DFT results

Crystal	Symmetry	System	Method	Result	lab value
La2MgSi2	P4/mbm	neutral vacancy on the La sublattice, simulation box of 30 atoms	DFT-r2SCAN	mean outward displacement of first-shell atoms from the defect site -0.018 Å; displacement d_max of the most displaced host atom 0.107 Å	-
Cu4Hf3Si4	C2/m	neutral H interstitial, simulation box of 33 atoms	DFT-r2SCAN	displacement d_max of the most displaced host atom 0.056 Å	-
HfTi3C2N2	Pmmm	O substituting for N (next to 2 Hf and 4 Ti), 25% O	vdW-DF-cx	density of states within about 0.4 eV of the Fermi energy 0.286 states/eV per atom	-
Cs2TeCl4Br2 (100) surface	I4/mmm	film 7.5 angstroms in thickness	DFT (LDA)	E_vac − E_VBM 6.54 eV	-
H4CdCN2OCl2	P-1	O-site P, 1 out of 4	DFT (LDA)	net spin magnetization integrated over the cell 1 μ_B; maximum spin magnetic moment on a single atom 0.826 μ_B	-
RhAuO2	P6_3/mmc	neutral native O interstitial, simulation box of 32 atoms	DFT-r2SCAN	displacement d_max of the most displaced host atom 0.232 Å	-
BiCa4Te2Br (100) surface	I4/mmm	film 12.5 angstroms in thickness	HISS+SOC	electron affinity (EA) 2.38 eV	-
Cu2CoRuTi4	P4mm	neutral Co on the Ti site (next to 1 Co, 5 Cu and 8 Ti), 32-atom supercell, referenced to the pure elements	DFT-r2SCAN	defect formation energy 0.85 eV	-
OsTaSb (110) surface	F-43m	film 13.1 angstroms in thickness	HSEsol	calculated E_gap 0.31 eV	-
ScHfAu4	P4/mmm	(110) surface, 7.5 Å film	DFT-r2SCAN	electron work function 4.43 eV	-
B2 RuTi	-	-	DFT-PBEsol	calculated E_gap 0.00 eV	band gap 0 eV (B2, a metal, no gap)
WTi2Cr2C5	R-3m	W-site Mo, 1 out of 4	PET-OMat-S (machine-learned potential)	substitution energy -0.24 eV	-